Simulation summary

| Compound | System | Theory | Remark | Result |
|---|---|---|---|---|
| amorphous In-Ga-Zn oxide (In:Ga:Zn = 1:2:1) | O atom (bonded to 2 In and 2 Ga; 3.77 Å from the defect) at interstitial H (charge -1; as a hydroxyl; nearest metals Zn at 2.3 Å, Zn at 2.4 Å, Zn at 2.6 Å, Ga at 2.8 Å and Ga at 3.5 Å) | HSE06 on r2SCAN geometries | such values missed their lab check; a learned potential made the glass; metals trap two of the electrons, and in HSE06 such forms are almost never as stable as charge +1; includes a lasting rearrangement of the glass | quadrupole coupling C_Q of ¹⁷O 3.02 MHz |
| rutile GeO2 | substitutional iridium impurity at the germanium site (IrGe), net spin 2 μB at charge +1 and 1 μB at charge 0 | DFT-HSE06 | - | mass-weighted displacement ΔQ between the charge states (+1/0) 0.85 amu^½ Å; largest displacement of an atom between the charge states (+1/0) 0.04 Å |
| oxygen vacancy (V_O) close to the interface between amorphous ZrO2 and amorphous Al2O3 | 0.0 Å into the amorphous Al2O3 from interface 1, at a site bonded to 2 Al + 1 Zr | DFT-HSE06 | one site in one model; the glass itself may hold the carrier; not converged with the cell's size; an unsure charge correction; this method missed its lab check | transition level above valence band of amorphous ZrO2 (+1/0) 4.90 eV; transition level below conduction band of amorphous ZrO2 (+1/0) 0.17 eV; transition level above valence band of amorphous Al2O3 (+1/0) 4.95 eV; transition level below conduction band of amorphous Al2O3 (+1/0) 0.49 eV |
| CH3C(CH3)NCCHN adsorbed on Co/Si-terminated CoSi2(110) | - | rev-vdW-DF2 | - | shortest bond from adsorbate N to surface Co 1.91 Å; shortest bond from adsorbate C to surface Si 1.89 Å; shortest bond from adsorbate C to surface Co 2.12 Å; shortest bond from adsorbate N to surface Si 1.78 Å; longest C-C bond length within the adsorbate 1.50 Å; longest C-N bond length within the adsorbate 1.39 Å |